MACE-MPA-0 (machine-learned potential) run on Ag2CuAl in Pmmm finished: E_form = -0.01 eV per atom
HSE06 run on CsAcTe2 in P63/mmc finished: theoretical band-gap energy = 2.63 eV
PBEsol run on B4As3P in Cm finished: V/N = 13.0 Å³ per atom
PBEsol run on Zr2Ir2BiSb in P-4m2 finished: elastic Debye temperature θD = 290.1 K
PBEsol run on TiAl3 in Fmmm finished: V/N = 15.6 Å³ per atom
r2SCAN run on AuInPd in R-3m finished: average DOS within approximately ±0.2 eV of the Fermi level = 0.339 states/eV per atom
r2SCAN run on Ba2SSe in R-3m, -1.6% uniaxial strain along [0001] finished: elastic strain energy = 1.331 meV per atom, tension-positive uniaxial stress = -0.715 GPa
HSE06 run on AgCuAl2 in P63mc finished: lowest zone-center optical phonon frequency (negative if imaginary) = 20.22 cm^-1
PBEsol run on CuHg2GaTe4 in I-42m finished: lowest zone-center optical phonon frequency (negative if imaginary) = 32.52 cm^-1, lattice thermal conductivity (κxx + κyy + κzz)/3 at room temperature = 2.176 W/(m K), lattice thermal conductivity perpendicular to the c axis at room temperature = 2.435 W/(m K), phonon thermal conductivity along the c-axis at room temperature = 1.659 W/(m K), average lattice thermal conductivity of the isotopically pure crystal at room temperature = 2.189 W/(m K)
rigid-ion Morse (force field) run on MgScAlO4 in Imma finished: V/N = 10.8 Å³ per atom
rMS-RPBEl run on ScIr2Pb in Fm-3m finished: V/N = 17.5 Å³ per atom
PBEsol run on Sn3Si4C3 in R3m finished: elastic stiffness c33 = 208.7 GPa, elastic stiffness c44 = 6.97 GPa, VRH Poisson's ratio = 0.387